First-principles data

According to r2SCAN+rVV10, C2H4 on the bare aluminum (111) surface (intact molecule, surface coverage 0.91 nm^-2) has a work function change upon adsorption of -0.02 eV.
At the rev-vdW-DF2 level, AlCl3 adsorbed on Al-terminated Al3Ti(110) precovered with 17.9 Ti per nm² (1.4 nm² cell) (remark: the surface itself rearranges; the program warned about an electronic state; an adsorbed state may be short-lived; it may split as it lands) shows an adsorption-induced work function change of 0.28 eV and a highest-frequency harmonic mode of the adsorbate of 440 1/cm.
According to r2SCAN+rVV10, tricarbonyl(1,3-cyclohexadiene)ruthenium adsorbed on bare W(110) (intact molecule, surface coverage 0.88 nm^-2) (remark: partly dissociated, with a bond stretched by over 18%) has a work function change upon adsorption of -0.65 eV.
According to rev-vdW-DF2, MoO2Br2 adsorbed on Mo(110) precovered with 3.6 C2H5 per nm² (1.12 nm² cell) (remark: the layer rearranges into a higher form than its reference, and a lower one may exist) has an adsorption-induced work function change of 0.98 eV.